Ti2HfCN2 (space group P3m1), Zr_Hf, 1 in 4 by PET-MAD-S 1.6 (machine-learned potential) -> substitution energy 0.18 eV
Pb4SnSe5 (space group R-3m), I substituting for Se (site 2 of 3), 1 in 20 by DFT-PBEsol -> substitution energy 0.33 eV